- bare Cu(111) versus amorphous SiO2 with 4.1 OH per nm², initial uptake of bis(1-dimethylamino-2-propoxo)copper with no inhibitor, precursor at 10 Pa: transition-state theory on rev-vdW-DF2//r²SCAN+rVV10 (no better than guessing on published processes) (remark: this method missed its lab check on sticking probabilities; first steps on ideal surfaces, not a film's selectivity; one patch of a glass that a learned potential made; the slab has a lower form; this approach missed its lab check on selectivity; uptake on Cu(111) may be too high) log10(R_Cu(111)/R_SiO₂) for uptake at 150 °C 0.0, log10(R_Cu(111)/R_SiO₂) for uptake at 250 °C 0.0, log10(R_Cu(111)/R_SiO₂) for uptake at 350 °C 0.0